Within r²SCAN+D4, RbZn2BO3Cl2 in R32 (at a pressure of 6 GPa) is found to have an atomic volume of 17.4 Å3/atom.